Computed values

With TASK, we obtain for Mg on Al's site near the interface of amorphous Al2O3 on amorphous InGaZnO4 (0.5 Å into the amorphous Al2O3 from interface 2, at a site bonded to 4 O) (remark: one site in one model; one charge is only metastable; the glass itself may hold the carrier; involves a charge at which the stack's own anions bond to each other; not converged with the cell's size; the same calculation in HSE06 missed its lab check) a transition level above valence band of amorphous InGaZnO4 (+1/0) of -0.11 eV.
With HSE, we obtain for N_O with an additional F near the a-SiO₂/a-InGaZnO₄ interface, model 2 (3.5 Å into the a-InGaZnO₄ from interface 1) (remark: one site in one model; the glass itself may hold the carrier; includes a wider rearrangement of the stack; an unsure charge correction; its depth differs with its charge; this method missed its lab check) a transition level above valence band of amorphous InGaZnO4 (+4/-2) of 2.29 eV.
With HISS, we obtain for Al on Ga's site near the interface of amorphous HfO2 on amorphous InGaZnO4 (2.9 Å into the amorphous InGaZnO4 from interface 1) (remark: one site in one model; a metastable level in HSE06; the same calculation in HSE06 missed its lab check) a transition level above valence band of amorphous InGaZnO4 (+1/0) of 1.33 eV.